Computed values

Formula & Symmetry & System & Theory & Mean outward shift of the defect site's first shell of neighbours [Å] & Largest shift of a host atom [Å] \\
\hline
Ca2AgZn5 & P2_1/m, no. 11 & V_Zn[0] defect (8-fold site), calculated in a cell of 32 atoms & r2SCAN meta-GGA & -0.011 & 0.126 \\
K2ZnTe2 & C2/c, no. 15 & Te_Zn[0] defect, calculated in a cell of 30 atoms & r2SCAN meta-GGA & 0.341 & 0.781 \\